Computed values

| Compound | Space group | System | Functional | Remark | Result |
|---|---|---|---|---|---|
| ZnS (zinc sulfide) | F-43m, no. 216 | intrinsic stacking fault (ISF) on (111), n-type, carrier concentration 2×10²⁰ cm⁻³ | DFT-r2SCAN | not checked against measurements | fault energy per unit area 14.3 mJ/m² |
| HiPr-amd adsorbed on Si-terminated NiSi2(111) | - | HiPr-amd: N,N'-diisopropylacetamidine | r²SCAN+rVV10//rev-vdW-DF2 | the same calculation in rev-vdW-DF2 missed its lab check | adsorption energy ΔE_ads (exothermic negative) -1.59 eV; formation energy referenced to gas-phase CH4, NH3 and H2 6.01 eV |
| methylated amorphous SiO2 (a model of SiOCH), with 2.8 Si-CH3 and 1.4 OH per nm², carrying the product of O-H* + Mo(NtBu)2(NMe2)2 → O-Mo(NtBu)2(NMe2)* + HNMe2 | - | reaction Mo(NtBu)2(NMe2)* + H2 → MoH(NtBu)2* + HNMe2, A = 1.45 nm² per cell | r²SCAN+rVV10 | one patch of a glass that a learned potential made; the reference surface relaxed to a lower form; the slab may have a lower form | q_B(reacting Mo, TS) from Bader charge analysis 2.32 e; q_B(reacting N, TS) from Bader charge analysis -1.19 e |
| subsurface interstitial O under the Si-terminated tetragonal WSi2(112) surface | - | 1.2 O atoms/nm², most stable site up to 2.15 Å deep | rev-vdW-DF2 | a host atom moved far off its site | vibrational wavenumber of O in the frozen host (lowest of its three modes) 285 cm^-1; median of the three oxygen vibration frequencies in the rigid-lattice approximation 316 cm^-1; highest of three vibrational eigenfrequencies with only the O atom free to move 528 cm^-1 |
| silicon-doped ZrO2 in the polar Pca2_1 phase, Si on 6.25% of cation sites | - | (001) layer under equibiaxial strain of -3%, one Zr30Si2O64 special quasi-random cell, domain-wall-free polarization reversal through the tetragonal phase | HSE06 on r²SCAN+rVV10 geometries | not checked against measurements; the tetragonal structure is distorted | ΔE_sw (switching barrier) 62.0 meV per formula unit |
| dissociative electron ionisation of an isolated HfCl4(NH3) molecule into HfCl4⁺, neutral NH3 and 2 outgoing electrons | - | - | ωB97M-V//ωB97X-D3(BJ) | not checked against measurements | thermochemical reaction threshold ΔE(0 K) 12.40 eV |
| excess Zn atom in non-crystalline Al2SiO5 | - | total charge +1, E_F halfway between the band edges, sample mean over cells with the metal at each cell's lowest-energy site | HSE06 on r²SCAN geometries | not checked against measurements; a learned potential made the glass | solution energy relative to an isolated Zn atom 0.12 eV |
| atomic Cl adsorbed on Si-terminated ZrSi2(021) (axes c < a < b) | - | - | detailed balance with unit sticking on rev-vdW-DF2 | this method missed its lab check on binding energies | lg(k_des/s⁻¹) at T = 200 °C -27.2; lg(k_des/s⁻¹) at T = 300 °C -19.9; lg(k_des/s⁻¹) at T = 400 °C -14.8 |
| the gas-phase dissociation Hf(OH)4 → Hf(OH)3 + OH | - | - | CCSD(T)//ωB97X-D3(BJ) | not checked against measurements | bond dissociation energy at 0 K 5.65 eV |
| diamond cubic Si | Fd-3m | Bi on Si's site next to a vacancy of Si, net spin 2 μB at charge +1 and 1 μB at charge 0 | HISS | the spin is unsure; may be a broken-symmetry spin state | ΔQ (+1/0) 1.73 amu^½ Å; maximum atomic displacement between charge states +1 and 0 0.20 angstrom |
| thermal ALD of Ir on Ir(111) using IrH(CO)4 and H2 | - | doses: 10 Pa for 2 s then 100 Pa for 10 s, with 5 s purges | a mean-field microkinetic model on rev-vdW-DF2 (worse than guessing on published processes) | this model missed its lab check; the model has no sink for the precursor's carbon, so any that stays limits growth; unlimited, CVD-like growth from an endless supply of gas | net GPC (Ir, 400 °C) 120000 atoms/nm² |
| one Ru atom adsorbed on 6% biaxially tensile-strained free-standing pristine monolayer 1H-WSe2 | - | - | HSE06+rVV10 on r²SCAN+rVV10 geometries | not checked against measurements; a trap on the path costs more to leave | activation energy for penetration of the sheet from the site where it lands 0.14 eV |
| SiMe3(OMe) adsorbed on bare θ-TaN(0001), ending in Ta | - | coverage 1.12 per nm², intact | rev-vdW-DF2 | the same calculation in r2SCAN+rVV10 missed its lab check; the surface is metastable, as it has a lower form; at best metastable, as a reacted form is lower in r2SCAN+rVV10 | adsorbate binding energy E_b (more negative = stronger binding) -0.85 eV |
| dissociative (e,2e) ionization of gas-phase SiH3(NCO) to NCO⁺ and neutral SiH3 | - | - | B2GP-PLYP-D3(BJ)//ωB97X-D3(BJ) | not checked against measurements | thermochemical reaction threshold ΔE(0 K) 16.77 eV |
| 1.5 HF/nm² adsorbed on hydroxylated monoclinic ZrO2(-111) with an initial bridging-OH coverage of 4.5 nm⁻² | - | removal of one surface atom as H2O(g), surface area of 1.33 nm² per cell | rev-vdW-DF2//r²SCAN+rVV10 | not checked against measurements; a rebuilt layer, which a real surface needn't reach; an upper bound | energy required for removal at the least strongly held site found, any ligands being taken from the surface 1.10 eV |
| freestanding ZnO thin film with (11-20) orientation and 14 cation layers derived from the wurtzite structure (P63mc) | - | clean surface | one-shot HSE06 on r²SCAN+rVV10 orbitals and geometries | not checked against measurements; the k-mesh can miss a band edge | electron affinity measured from the bulk E_C to the mean of the two surface vacuum levels 4.74 eV |
| In-Ga-Zn oxide (amorphous, 2:2:1 metal atomic ratio) | - | O atom (neighbours Ga at 1.85 Å (which has 4 O), Ga at 1.87 Å (4 O), In at 2.05 Å (5 O)), quenched structure 8, no defects | DFT-r2SCAN | not checked against measurements; a learned potential made the glass | initial-state O 1s binding energy relative to the average for oxygen in the defect-free film 0.32 eV |
| amorphous InGaZnO4 | - | O atom (bonded to 2 In and 1 Ga; 2.73 Å from the defect) at interstitial H (charge -1; as H on metal; nearest metals In at 1.8 Å, Zn at 2.0 Å, In at 2.2 Å, In at 2.7 Å and Zn at 2.8 Å) | DFT-r2SCAN | not checked against measurements; a learned potential made the glass; usually not the lowest form at this charge; without the cell's charged background, about 0.2 eV higher per unit of positive charge; with the core hole its sign may differ | initial-state O 1s binding energy relative to the average for oxygen in the defect-free film -0.47 eV; O 1s BE shift (initial state only, same atom, defective minus pristine) -0.20 eV |
| F_O defect in a-In-Ga-Zn-O with a cation ratio of In:Ga:Zn = 3:2:1 | - | O site, defect-free cell: d(O–Ga) = 1.87 Å, d(O–Zn) = 2.04, 2.09 Å, d(O–In) = 2.10 Å | DFT-HSE06 | a learned potential made the glass; not checked against measurements; one site in one model | reaction energy for filling the oxygen vacancy with ½F2 (charge state 0 → +1, Fermi level at the CBM, negative if favorable) -4.43 eV; reaction energy for filling the oxygen vacancy with ½F2 (charge state +2 → +1, Fermi level at the CBM, negative if favorable) -4.38 eV |
| 5-layer stack of MoS2 in AbA BcB CaC BcB CaC stacking | - | site order: bottom to top, uppercase = anion | HSE06-D3(BJ) on r²SCAN+rVV10 geometries | not checked against measurements | potential step ΔV (upper minus lower vacuum) -101.2 mV; 2D polarization P_z (+z upward, normal to the layers) -0.896 pC/m |
| Heusler InTiCu2 | Fm-3m, no. 225 | r²SCAN geometry | HSE06 + Boltzmann transport with a constant relaxation time | the same calculation in r2SCAN missed its lab check on Hall coefficients for a constant mean free path | normal Hall coefficient at 295 K (low field, negative for n-type conduction) -2.20 ×10⁻¹⁰ m³/C |
| Zr-substituted anatase TiO2 (6 Zr on Ti sites per 8 formula units) | - | space group P-1, single quasi-random configuration, relaxed stress-free cell | r²SCAN+rVV10 | not checked against measurements | min(a, b, c) 3.942 angstrom; second-longest lattice constant 3.945 angstrom; length of the longest cell axis 10.425 angstrom; V/Z 40.53 Å^3; greatest distance of any atom from its ideal site 0.21 angstrom |
| amorphous In-Ga-Zn oxide (In:Ga:Zn = 1:4:1) | - | O atom (bonded to 2 Ga and 1 Zn; 3.86 Å from the defect) at interstitial H (charge +1; as a hydroxyl; nearest metals In at 2.5 Å, In at 2.7 Å, Ga at 3.0 Å, In at 3.2 Å and In at 3.3 Å) | DFT-r2SCAN | such values missed their lab check; a learned potential made the glass | ¹⁷O NMR quadrupolar coupling parameter C_Q 5.14 MHz; EFG asymmetry parameter η 0.25 |
| amorphous In-Ga-Zn oxide (In:Ga:Zn = 5:1:3) | - | O atom (bonded to 3 In and 1 Zn; 2.57 Å from the defect) at an O vacancy (charge +2; the missing O was bonded to 3 In and 1 Ga; nearest metals In at 2.3 Å, In at 2.3 Å, Ga at 2.5 Å, In at 2.6 Å and In at 3.4 Å) | DFT-r2SCAN | such values missed their lab check; a learned potential made the glass | ¹⁷O NMR quadrupolar coupling parameter C_Q 4.17 MHz; EFG asymmetry parameter η 0.21 |
| MoF6 adsorbate on a clean CoSi2(111) substrate ending in a Si/Co/Si trilayer | - | molecularly adsorbed at 0.91 per nm² | vdW-DF2 | partly dissociated, with a bond stretched by over 18%; distant slab atoms move, so it may depend on the cell's size; at best metastable, as a reacted form is lower in r2SCAN+rVV10 | shortest F_ads–Si_surf bond distance 1.74 angstrom |
| organosilicate glass (SiCOH) with two methyl groups to three Si (modelled as Si27C18O45H54) | - | reaction Si-CH3 + HF → Si-F + CH4 of one molecule with one Si-CH3 bond, at one 1.83 Å bond picked as typical, with the attacked Si bonded to 3 O and 1 C, and the leaving C to 3 H and 1 Si at angles of 108°, 111° and 113° to the bond | r²SCAN+rVV10 | barely checked against measurements; the glass is a bond-switching model; probably about 0.2 eV too low, to judge by coupled cluster on molecules | transition-state energy relative to the gas-phase molecule and pristine glass 1.40 eV; reaction barrier measured from the molecule's most stable state beside the bond 1.82 eV |
| amorphous Si3N4 bearing 4.3 NH2 and 4.3 NH nm⁻² compared with amorphous SiO2 bearing 4.1 OH nm⁻² | - | initial uptake of HfCl4 after the inhibitor butanal (100 Pa; a full layer wherever it stays), gas-phase precursor at a pressure of 10 Pa | transition-state theory on optB88-vdW//r²SCAN+rVV10 (no better than guessing on published processes) | r2SCAN+rVV10 missed its lab check on sticking probabilities; first steps on ideal surfaces, not a film's selectivity; one patch of a glass that a learned potential made; the slab has a lower form; this approach missed its lab check on selectivity | log10[uptake rate on Si3N4 / uptake rate on SiO2] at 150 °C 0.0; log10[uptake rate on Si3N4 / uptake rate on SiO2] at 250 °C 0.0; log10[uptake rate on Si3N4 / uptake rate on SiO2] at 350 °C 0.1 |
| rutile TiO2–ZrO2 with (001) superlattice ordering | - | 5 and 1 cation planes in turn, stress-free, space group Cmcm, the ideal rutile cell's axes a ≤ b | DFT (LDA) | the same calculation in PBEsol on the r2SCAN+rVV10 structure missed its lab check; the rutile cell can't hold a distortion that may lower it | ion-clamped dielectric constant in the a direction 6.84; high-frequency dielectric constant along b 6.84; high-frequency dielectric constant along c 8.01 |
| planar-constrained hexagonal h-GaN with 8.33% of the cations replaced by In | - | relaxed lattice parameters and positions (zero stress), one Ga44In4N48 SQS, no configurational averaging | DFT-r2SCAN | not checked against measurements | a-axis lattice parameter 3.334 angstrom; c-axis length 4.791 angstrom |
| Si(NH2)(OSiH3)3 + H2O → Si(OH)(NH2)(OSiH3)2 + SiH3(OH) (in water) | - | non-ionized species at 1 mol·L⁻¹ in pure water, solvent not modeled explicitly | LC-ωPBE-D3(BJ)/SMD//B3LYP-D4 | checked against only a few measurements | free energy of reaction ΔG_r (T = 25 °C) 9.1 kJ/mol |
| Sn at the (10-11)[1-210] symmetric tilt grain boundary in hcp Ru | - | substituting for Ru, 2.53 solute atoms per nm² | LAK + Landauer transport | the same calculation in r2SCAN missed its lab check on pure metals' clean boundaries; may not be converged | solute-induced increase in specific grain boundary resistance 0.32 fΩ m²; resistance-area product 0.608 fΩ m²; mean reflection coefficient for electrons 49.8 %; specific Landauer conductance (per unit area) 0.8182 ×10¹⁵ S/m² |
| the aqueous equilibrium [FeCl3(H2O)3] + Cl⁻ ⇌ [FeCl4]⁻ + 3 H2O | - | - | ωB97M-V/C-PCM//B3LYP-D4 with no outer waters | the same calculation in ωB97M-V/SMD missed its lab check | log K for binding at 25 °C 7.2 |